Computed values

When one impact of a neutral 15 eV Ar atom on unpassivated a-Al2O3 (target at 0 K, bombarded at normal incidence, line of incidence 0.79 Å from O (0.6 Å below the surface) and 0.88 Å from Al (1.2 Å below), depth zero at the highest host atom, negative on the vacuum side) is calculated with r2SCAN molecular dynamics (remark: one trajectory, not a mean; a learned potential made the glass), the depth of the projectile at t = 1.3 fs is -2.64 Å, the depth of the projectile at t = 8.9 fs is -1.99 Å, the depth of the projectile at t = 16.7 fs is -1.34 Å, the depth of the projectile at t = 25.4 fs is -0.71 Å, the depth of the projectile at t = 34.2 fs is -0.31 Å and the depth of the projectile at t = 46.5 fs is -0.20 Å.
When one impact of a neutral 50 eV Ar atom on Si(100)-(2×1), with one F on each dimer atom (incident at 75° from the normal, on a line that passes 0.63 Å from F 1.5 Å above the top and 1.83 Å from F 1.5 Å above the top, slab at 0 K, depths below the host's highest atom, negative above it) is calculated with r2SCAN molecular dynamics (remark: one trajectory, not a mean), the depth of the projectile at t = 142.5 fs is -5.62 Å.